First-principles data

## amorphous Sn62Si29In9 oxide
r2SCAN meta-GGA results
remark: a learned potential made the glass
static dielectric constant: 11.8

## amorphous Zr73Ti17Hf10 oxide
r2SCAN meta-GGA results
remark: a learned potential made the glass
static dielectric constant: 26.2

## amorphous silicon zirconium boron oxide (Zr/(Si+Zr+B) = 0.24, B/(Si+Zr+B) = 0.17)
r2SCAN meta-GGA results
remark: a learned potential made the glass
static dielectric constant: 6.21

## amorphous Se-Te-Ge (41 at.% Te and 5 at.% Ge, balance Se)
r2SCAN meta-GGA results
remark: a learned potential made the glass
static dielectric constant: 23.9